DFT results

## RhCu2Al4 (space group Cmmm)
r²SCAN+SOC results
volume: 14.2 Å³ per atom

## ZnMg2O3 (space group #71)
optB88-vdW results
volume: 9.8 Å³ per atom

## In2ZnS2Se2 (space group #1), pressure: 4 GPa
PET-OMat-S+D3(BJ) (machine-learned potential) results
volume: 23.0 Å³ per atom

## PbSc3 (space group #221)
DFT-LDA results
volume: 21.7 Å³ per atom